First-principles data

a single Cu adatom on Cu(100) with Ge in a quarter of its top layer by transition-state theory on PBEsol with r²SCAN+rVV10's prefactor (remark: not checked against measurements; the added element's arrangement is assumed; the prefactor is assumed, and may be tenfold off) → per-path rate constant for adatom exchange with a surface atom at 25 °C 3.4e+06 s⁻¹, per-path rate constant for adatom exchange with a surface atom at 100 °C 5.7e+07 s⁻¹, per-path rate constant for adatom exchange with a surface atom at 250 °C 1.4e+09 s⁻¹, per-path rate constant for adatom exchange with a surface atom at 400 °C 8.3e+09 s⁻¹